Calculated properties

hydroxylated (-111) face of monoclinic-phase HfO2 bearing 2.3 terminal and 2.3 bridging OH groups per square nanometer, surface Hf atom (bonded to 6 O, and to O of the adsorbate; 1.6 Å below the adsorbate-free surface's top heavy atom; one of 2 alike) beside the adsorbed product of the step O-H* + MoO2Cl2 → O-MoO2Cl* + HCl, adsorption density 0.76 nm⁻² by PBEsol ΔSCF on r2SCAN+rVV10 geometries (remark: its lab check passed, but had no case like this; the product may have lower forms; less sure for a transition metal in a compound) -> Hf 4f7/2 CLS relative to the substrate component 0.15 eV
OH-terminated α-cristobalite SiO2(101) bearing 4.9 single Si–OH groups per square nanometer, Hf atom (in C9H24HfN3O3; bonded to 3 N, and to 2 O of the surface) of the adsorbed product of the step O-Hf(NEtMe)3* + O3 → O-Hf(NEtMe)2(NMeCHMe-OOOH)* (earlier: Hf(NEtMe)4 binds at O-H and loses NEtMe as HNEtMe), adsorption density 0.61 nm⁻² by HSE06 ΔSCF on r2SCAN+rVV10 geometries (remark: not checked against measurements; the product may have lower forms; less sure for a transition metal in a compound) -> Hf 4f7/2 XPS chemical shift vs. Hf bonded to 4 N in TEMAHf vapor 0.86 eV